## Mn$_2$ThGe$_2$(1 0 3) in I4/mmm
r²SCAN results
surface energy γ: 1.18 J/m^2

## Ni$_4$Ca$_3$Ge$_4$(1 2 1) in Immm, treated as non-magnetic
r²SCAN results
surface energy γ: 0.89 J/m^2